[BEEF-vdW on rev-vdW-DF2 geometries] clean Cu(111), ordered monolayer of the thiol C6HF5S (R-SH → RS* + ½ H2, R = pentafluorophenyl), 2.6 molecules per nm², 1 per cell (remark: not checked against measurements): Φ_bare = 4.99 eV